## Sb substituting for Si at the (211) twin boundary in C11b MoSi2, substituting on the most open Si site, one solute atom per 0.85 nm²
r²SCAN results
remark: not checked against measurements
segregation energy from substitutional solution in the MoSi2 bulk (negative when the solute is bound): -1.05 eV

## Si substituting for Mo at the coincidence interface of tetragonal MoSi2(110) with Ru(0001), one antisite atom per 1.24 nm², matched at 7:19 surface cells, rotated by 4.2°, Ru strained by 1.6% and 1.3%
PBEsol results
remark: not checked against measurements; an idealized interface, with no sites tried inside the Ru; a lower structure may exist; a lower, rearranged form isn't counted
E_seg at the most stable segregation site, relative to a substitutional site in bulk MoSi2 (negative if bound): -3.69 eV

## Al occupying Mo sites at the coincidence-lattice interface of tetragonal MoSi2(110) against Ti-terminated TiN(111), one solute per 0.71 nm² of interface, lattice-matched at 4:9 surface cells with a 0.1° twist, mismatch strain of 0.9% and 0.6% taken up by TiN
PBEsol results
remark: not checked against measurements; an idealized interface, with no sites tried inside the TiN
E_seg at the most stable segregation site, relative to a substitutional site in bulk MoSi2 (negative if bound): -2.29 eV

## B substituting for Si at the coincidence interface of tetragonal MoSi2(110) with Si-terminated 3C-SiC(111), substituting for Si 0.8 Å from the interface plane, one solute atom per 0.71 nm², matched at 4:9 surface cells, rotated by 0.1°, SiC strained by -2% and -2.3%
r²SCAN results
remark: not checked against measurements; an idealized interface, with no sites tried inside the SiC
segregation energy from substitutional solution in the MoSi2 bulk (negative when the solute is bound): 0.04 eV